crystal & case & functional & remark & ¹⁷O C_Q [MHz] \\
\hline
low-density amorphous InGaZnO$_4$ (5.24 g/cm³) & O atom (bonded to 1 In, 1 Ga and 1 Zn; 3.32 Å from the defect) at an O vacancy holding one H (charge -1; as H on metal; the missing O was bonded to 2 Ga and 1 Zn; nearest metals Ga at 1.8 Å, Ga at 1.9 Å, Zn at 2.4 Å, Zn at 3.1 Å and Zn at 3.3 Å) & HSE06 on r²SCAN geometries & such values missed their lab check; a learned potential made the glass; metals trap two of the electrons, and in HSE06 such forms are almost never as stable as charge +1 & 5.62 \\